{"formula": "Tl2Po5", "sg": "C2/m, No. 12", "xc": "r2SCAN+rVV10", "width of the hyperbolic frequency range [eV]": 0.63, "⟨ε2^inter⟩ (800–2500 nm)": 21}
{"formula": "Zr6PdZn", "sg": "I4/mmm", "xc": "r2SCAN meta-GGA", "width of the hyperbolic frequency range [eV]": 0.00, "⟨ε2^inter⟩ (800–2500 nm)": 55}
{"formula": "Y3Pt5Cu2", "sg": "P4/mbm, No. 127", "xc": "r2SCAN meta-GGA", "width of the hyperbolic frequency range [eV]": 0.00, "⟨ε2^inter⟩ (800–2500 nm)": 46}
{"formula": "BaMg4Zn9", "sg": "I4/mcm, No. 140", "xc": "r2SCAN meta-GGA", "width of the hyperbolic frequency range [eV]": 0.00, "⟨ε2^inter⟩ (800–2500 nm)": 66}
{"formula": "Sr2LaGe6", "sg": "P6/mmm", "xc": "r2SCAN meta-GGA", "width of the hyperbolic frequency range [eV]": 0.00, "⟨ε2^inter⟩ (800–2500 nm)": 37}
{"formula": "Ni3ZnB", "sg": "Pmma", "xc": "r2SCAN meta-GGA", "width of the hyperbolic frequency range [eV]": 0.00, "⟨ε2^inter⟩ (800–2500 nm)": 42}
{"formula": "ordered YAgGe0.5Si0.5", "sg": "P-6m2, No. 187", "xc": "r2SCAN meta-GGA", "width of the hyperbolic frequency range [eV]": 0.16, "⟨ε2^inter⟩ (800–2500 nm)": 25}
{"formula": "SrNi10P6", "sg": "Pnma", "xc": "r2SCAN meta-GGA", "width of the hyperbolic frequency range [eV]": 0.00, "⟨ε2^inter⟩ (800–2500 nm)": 43}